compound; case; method; remark; result
InGaZnO4 in the amorphous phase; "O atom (bonded to 3 Ga; 3.55 Å from the defect) at interstitial H (charge +1; as a hydroxyl; nearest metals Ga at 2.4 Å, Zn at 2.5 Å, In at 2.7 Å, Ga at 2.8 Å and In at 3.1 Å)"; r2SCAN; "such values missed their lab check; a learned potential made the glass"; "quadrupole coupling C_Q of ¹⁷O 5.81 MHz; field-gradient asymmetry η 0.03"
amorphous In-Ga-Zn-O (In:Ga:Zn = 1:4:1); "O atom (bonded to 2 Ga and 1 Zn; 3.37 Å from the defect) at interstitial H (charge +1; as a hydroxyl; nearest metals In at 2.5 Å, In at 2.7 Å, Ga at 3.0 Å, In at 3.2 Å and In at 3.3 Å)"; LAK on r²SCAN geometries; "such values missed their lab check; a learned potential made the glass; the sign means little, as η is near 1"; quadrupole coupling C_Q of ¹⁷O 3.58 MHz
amorphous In-Ga-Zn-O (In:Ga:Zn = 3:1:2); O atom (bonded to 2 Ga and 2 Zn at 1.89 to 2.01 Å), melt-quench model no. 1, without defects; r²SCAN with semicore states; "such values missed their lab check; a learned potential made the glass"; quadrupole coupling C_Q of ¹⁷O 2.32 MHz
amorphous gallium zinc oxide with an atomic Ga:Zn ratio of 1:2; O atom (bonded to 2 Ga and 1 Zn at 1.80 to 2.30 Å), melt-quench model no. 1, without defects; r²SCAN with semicore states; "such values missed their lab check; a learned potential made the glass"; quadrupole coupling C_Q of ¹⁷O -4.56 MHz
amorphous In-Ga-Zn-O (In:Ga:Zn = 2:1:1); "O atom (bonded to 1 In and 2 Zn; to 2 In and 2 Zn without the defect; 3.31 Å from the defect) at an O vacancy (charge +2; the missing O was bonded to 3 In; nearest metals In at 2.2 Å, In at 2.5 Å, Ga at 2.7 Å, Zn at 2.7 Å and Zn at 2.8 Å)"; HSE06 on r²SCAN geometries; "such values missed their lab check; a learned potential made the glass; includes a lasting rearrangement of the glass"; quadrupole coupling C_Q of ¹⁷O 5.82 MHz
amorphous In-Ga-Zn-O (In:Ga:Zn = 1:1:2); "O atom (bonded to 1 In and 3 Zn; 3.29 Å from the defect) at an O vacancy holding one H (charge -1; as H on metal; the missing O was bonded to 1 In, 1 Ga and 2 Zn; nearest metals Zn at 2.1 Å, In at 2.3 Å, Zn at 2.3 Å, Ga at 2.5 Å and Ga at 3.4 Å)"; HSE06 on r²SCAN geometries; "such values missed their lab check; a learned potential made the glass; metals trap two of the electrons, and in HSE06 such forms are almost never as stable as charge +1; includes a lasting rearrangement of the glass; the sign means little, as η is near 1"; quadrupole coupling C_Q of ¹⁷O -3.82 MHz
amorphous indium gallium oxide with an atomic In:Ga ratio of 2:1; "O atom (bonded to 3 In and 1 Ga; 2.60 Å from the defect) at an O vacancy holding two H (charge +2; as one H on metal and a hydroxyl; the missing O was bonded to 3 In and 1 Ga; nearest metals In at 2.1 Å, Ga at 2.1 Å, In at 2.4 Å, In at 2.6 Å and In at 3.3 Å)"; LAK on r²SCAN geometries; "such values missed their lab check; a learned potential made the glass"; quadrupole coupling C_Q of ¹⁷O -3.00 MHz
amorphous gallium zinc oxide with an atomic Ga:Zn ratio of 5:1; O atom (bonded to 3 Ga at 1.86 to 1.87 Å), melt-quench model no. 2, without defects; r²SCAN with semicore states; "such values missed their lab check; a learned potential made the glass"; quadrupole coupling C_Q of ¹⁷O 5.61 MHz